DFT results

Calculations on adsorbed SiI2CH3 splitting into adsorbed CH3 and SiI2 on tetragonal MoSi2(110) with Mo/Si termination with harmonic transition-state theory on rev-vdW-DF2 (remark: this method missed its lab check on barriers) yield a log10 of the forward rate constant in s⁻¹ (200 °C) of -8.5, a log10 of the forward rate constant in s⁻¹ (300 °C) of -4.8, a log10 of the forward rate constant in s⁻¹ (400 °C) of -2.2 and a log10 of the backward rate constant in s⁻¹ (300 °C, per site at unit coverages) of 2.0.